{"compound": "Au4NbZn3", "space_group": "P4/mmm", "method": "HSE06", "C33 [GPa]": 158.8, "C44 [GPa]": 63.27, "Poisson's ratio from the Hill-averaged bulk and shear moduli": 0.349, "aggregate compressional wave velocity V_P [km/s]": 3.803, "shear sound speed (polycrystalline) [km/s]": 1.829, "elastic Debye temperature θ_D [K]": 241.7}
{"compound": "RuCu8", "space_group": "I4/mmm", "method": "r2SCAN", "C33 [GPa]": 204.2, "C44 [GPa]": 89.92, "Poisson's ratio from the Hill-averaged bulk and shear moduli": 0.368, "aggregate compressional wave velocity V_P [km/s]": 5.054, "shear sound speed (polycrystalline) [km/s]": 2.307, "elastic Debye temperature θ_D [K]": 340.4}
{"compound": "V5NbC3", "space_group": "P31m", "method": "PBEsol", "C33 [GPa]": 438.0, "C44 [GPa]": 42.39, "Poisson's ratio from the Hill-averaged bulk and shear moduli": 0.344, "aggregate compressional wave velocity V_P [km/s]": 7.302, "shear sound speed (polycrystalline) [km/s]": 3.566, "elastic Debye temperature θ_D [K]": 533.7}
{"compound": "TiCaCl6", "space_group": "R-3", "method": "PBEsol", "C33 [GPa]": 38.80, "C44 [GPa]": 18.89, "Poisson's ratio from the Hill-averaged bulk and shear moduli": 0.231, "aggregate compressional wave velocity V_P [km/s]": 3.719, "shear sound speed (polycrystalline) [km/s]": 2.200, "elastic Debye temperature θ_D [K]": 249.6}
{"compound": "Ta5Se4", "space_group": "I4/m", "method": "r2SCAN", "C33 [GPa]": 243.7, "C44 [GPa]": 82.44, "Poisson's ratio from the Hill-averaged bulk and shear moduli": 0.319, "aggregate compressional wave velocity V_P [km/s]": 4.256, "shear sound speed (polycrystalline) [km/s]": 2.194, "elastic Debye temperature θ_D [K]": 276.4}
{"compound": "Fe4CrV5", "space_group": "P4/mmm", "method": "rVV10", "remark": "doubtful", "C33 [GPa]": 308.1, "C44 [GPa]": 76.02, "spin-orbit-induced magnetic anisotropy energy (positive for an easy axis) [meV per atom]": 0.000, "magnetocrystalline anisotropy energy density (positive for an easy axis) [MJ/m³]": -0.005, "orbital magnetic moment μ_L of the most magnetic species [Bohr magnetons]": 0.016, "Poisson's ratio from the Hill-averaged bulk and shear moduli": 0.341}
{"compound": "Ni2RuCdC", "space_group": "P4/mmm", "method": "PBEsol", "C33 [GPa]": 507.9, "C44 [GPa]": 86.71, "Poisson's ratio from the Hill-averaged bulk and shear moduli": 0.307, "aggregate compressional wave velocity V_P [km/s]": 6.127, "shear sound speed (polycrystalline) [km/s]": 3.236, "elastic Debye temperature θ_D [K]": 472.8}
{"compound": "Ag2Pd5Se", "space_group": "I4mm", "system": "same cell size and shape as Pd5Ag2Te", "method": "r2SCAN", "C33 [GPa]": 156.1, "C44 [GPa]": 25.99, "Poisson's ratio from the Hill-averaged bulk and shear moduli": 0.409}
{"compound": "Si6H12N3OP", "space_group": "R3m", "method": "rVV10", "C33 [GPa]": 21.64, "C44 [GPa]": 7.47, "Poisson's ratio from the Hill-averaged bulk and shear moduli": 0.279}
{"compound": "Mg4Pd3Zn", "space_group": "R-3m", "method": "HSE06", "C33 [GPa]": 159.9, "C44 [GPa]": 29.54, "Poisson's ratio from the Hill-averaged bulk and shear moduli": 0.328, "aggregate compressional wave velocity V_P [km/s]": 4.559, "shear sound speed (polycrystalline) [km/s]": 2.308, "elastic Debye temperature θ_D [K]": 303.6}
{"compound": "MgTi4SiC2", "space_group": "P-6m2", "method": "r2SCAN", "C33 [GPa]": 247.6, "C44 [GPa]": 54.91, "Poisson's ratio from the Hill-averaged bulk and shear moduli": 0.242, "aggregate compressional wave velocity V_P [km/s]": 7.727, "shear sound speed (polycrystalline) [km/s]": 4.507, "elastic Debye temperature θ_D [K]": 615.5}
{"compound": "MgAg2MoSe4", "space_group": "I-4", "method": "r2SCAN", "remark": "not the ground state", "C33 [GPa]": 59.78, "C44 [GPa]": 15.16, "maximum spin magnetic moment on a single atom [Bohr magnetons]": 1.454, "Poisson's ratio from the Hill-averaged bulk and shear moduli": 0.395, "aggregate compressional wave velocity V_P [km/s]": 3.629, "shear sound speed (polycrystalline) [km/s]": 1.512}
{"compound": "RuAl5", "space_group": "P-3m1", "method": "PBEsol", "C33 [GPa]": 187.1, "C44 [GPa]": 44.27, "Poisson's ratio from the Hill-averaged bulk and shear moduli": 0.272, "aggregate compressional wave velocity V_P [km/s]": 6.503, "shear sound speed (polycrystalline) [km/s]": 3.637, "elastic Debye temperature θ_D [K]": 484.0}
{"compound": "Hf3ZrSi2Te2", "space_group": "P3m1", "method": "PBEsol", "C33 [GPa]": 179.5, "C44 [GPa]": 109.9, "Poisson's ratio from the Hill-averaged bulk and shear moduli": 0.271, "aggregate compressional wave velocity V_P [km/s]": 4.564, "shear sound speed (polycrystalline) [km/s]": 2.560, "elastic Debye temperature θ_D [K]": 307.2}
{"compound": "Hg2SiTe4", "space_group": "I-42m", "method": "vdW-DF2", "C33 [GPa]": 38.98, "C44 [GPa]": 17.65, "Poisson's ratio from the Hill-averaged bulk and shear moduli": 0.342, "aggregate compressional wave velocity V_P [km/s]": 2.678, "shear sound speed (polycrystalline) [km/s]": 1.312, "elastic Debye temperature θ_D [K]": 131.8}
{"compound": "K5CsP2", "space_group": "P3m1", "method": "r2SCAN", "C33 [GPa]": 29.16, "C44 [GPa]": 4.94, "Poisson's ratio from the Hill-averaged bulk and shear moduli": 0.322, "aggregate compressional wave velocity V_P [km/s]": 3.252, "shear sound speed (polycrystalline) [km/s]": 1.666, "elastic Debye temperature θ_D [K]": 166.8}
{"compound": "ZnNi3Hf4", "space_group": "P4/mmm", "method": "PBEsol", "C33 [GPa]": 190.8, "C44 [GPa]": 48.13, "Poisson's ratio from the Hill-averaged bulk and shear moduli": 0.363, "aggregate compressional wave velocity V_P [km/s]": 4.144, "shear sound speed (polycrystalline) [km/s]": 1.921, "elastic Debye temperature θ_D [K]": 255.9}
{"compound": "MgIn2Se4", "space_group": "I-4", "method": "PBEsol", "C33 [GPa]": 43.61, "C44 [GPa]": 22.40, "Poisson's ratio from the Hill-averaged bulk and shear moduli": 0.277, "aggregate compressional wave velocity V_P [km/s]": 3.163, "shear sound speed (polycrystalline) [km/s]": 1.756, "elastic Debye temperature θ_D [K]": 192.1}
{"compound": "ScSF", "space_group": "P4/nmm", "method": "HSE06", "C33 [GPa]": 217.7, "C44 [GPa]": 53.24, "Poisson's ratio from the Hill-averaged bulk and shear moduli": 0.292, "aggregate compressional wave velocity V_P [km/s]": 7.352, "shear sound speed (polycrystalline) [km/s]": 3.984, "elastic Debye temperature θ_D [K]": 553.5}
{"compound": "AlAsS4", "space_group": "I-4", "method": "HISS+SOC", "C33 [GPa]": 41.60, "C44 [GPa]": 25.14, "Poisson's ratio from the Hill-averaged bulk and shear moduli": 0.225, "aggregate compressional wave velocity V_P [km/s]": 4.044, "shear sound speed (polycrystalline) [km/s]": 2.410, "elastic Debye temperature θ_D [K]": 275.0}
{"compound": "beta-cristobalite-type GeO2", "space_group": "I-42d", "expt.": "GeO2 (amorphous): transverse speed of sound 2.21 km/s (290 K); GeO2 (amorphous, vitreous): Poisson's ratio 0.197 (298 K); GeO2 (rutile, P42/mnm): longitudinal speed of sound 8.56 km/s (298 K), Debye temperature 773.3 K (293 K, from elastic constants, Hill average of single-crystal elastic constants, ultrasonic pulse)", "method": "HSE06", "C33 [GPa]": 56.87, "C44 [GPa]": 20.26, "Poisson's ratio from the Hill-averaged bulk and shear moduli": 0.213, "aggregate compressional wave velocity V_P [km/s]": 4.004, "shear sound speed (polycrystalline) [km/s]": 2.419, "elastic Debye temperature θ_D [K]": 312.4}
{"compound": "AgPt6Zr", "space_group": "P4/mmm", "method": "PBEsol", "C33 [GPa]": 325.9, "C44 [GPa]": 107.3, "Poisson's ratio from the Hill-averaged bulk and shear moduli": 0.340, "aggregate compressional wave velocity V_P [km/s]": 4.438, "shear sound speed (polycrystalline) [km/s]": 2.186, "elastic Debye temperature θ_D [K]": 292.3}
{"compound": "Ga2AgPt3", "space_group": "P4/mmm", "method": "PBEsol", "C33 [GPa]": 237.4, "C44 [GPa]": 36.17, "Poisson's ratio from the Hill-averaged bulk and shear moduli": 0.393, "aggregate compressional wave velocity V_P [km/s]": 4.024, "shear sound speed (polycrystalline) [km/s]": 1.688, "elastic Debye temperature θ_D [K]": 230.8}
{"compound": "Ru3Ti5", "space_group": "P4/mmm", "method": "HSE06", "C33 [GPa]": 339.9, "C44 [GPa]": 92.09, "Poisson's ratio from the Hill-averaged bulk and shear moduli": 0.271, "aggregate compressional wave velocity V_P [km/s]": 6.700, "shear sound speed (polycrystalline) [km/s]": 3.757, "elastic Debye temperature θ_D [K]": 507.0}